CuAg6Cl8 (space group P-1) was studied in r2SCAN+U+rVV10, where its net magnetic moment equals 0.00 μB per atom.
VMnO4 (space group Pc) was studied in HSE, where its theoretical band gap equals 1.74 eV.